First-principles data

## Ce₂ZrO₆ (space group P3̄m1)
SevenNet-0 (machine-learned potential) results
formation energy: -3.43 eV/atom

## NaBiTi₂O₆ (space group P4mm)
PBEsol results
remark: doubtful: it relaxed to a cell whose proportions differ from the given one's by over 8%
formation energy: -2.51 eV/atom